DFT results

HSE06 ΔSCF on r²SCAN geometries run on IGZO [P2/m, monoclinic], vacancy on the Ga sublattice, Ga and Zn ordered in rows, charge -3, atom: Zn with 5 O at 1.96 to 2.09 Å, 3.0 Å from the defect (remark: such values missed their lab check, which had only other elements) finished: Zn 2p core-level binding energy shift from the defect-free crystal = -1.37 eV
r²SCAN ΔSCF run on a-GaZnO (Ga:Zn = 5:1), Zn atom (neighbours O at 1.92, 1.94, 2.03 and 2.08 Å; nearest metal Ga at 3.07 Å), quenched structure 2, no defects (remark: not checked against measurements; a learned potential made the glass) finished: core-electron binding energy shift ΔCEBE of Zn 2p from the Zn mean in the defect-free film = -0.14 eV